Computed values

- tetragonal Cd5SeTe4 (space group No. 139), under 1 GPa pressure: DFT-LDA DOS within ~0.2 eV of EF 0.432 states/eV per atom
- rhombohedral Al2GaIn2N5 (space group No. 160): PET-OMAD-S+D3(BJ) (machine-learned potential) bulk modulus B 169 GPa
- Sc4HfZrO10 (space group Amm2), -1.5% biaxial strain in the (001) plane, other dimensions held: DFT (PBEsol) E_strain 8.101 meV atom⁻¹, mean in-plane stress σ∥ (positive = tensile) -6.249 GPa
- rhombohedral CSi3 (space group No. 160), -2% [0001] uniaxial strain: LDA (VWN) DOS within ~0.2 eV of EF 0.209 states/eV per atom, mean magnitude of the group velocity on the Fermi surface 7.509 10⁵ m/s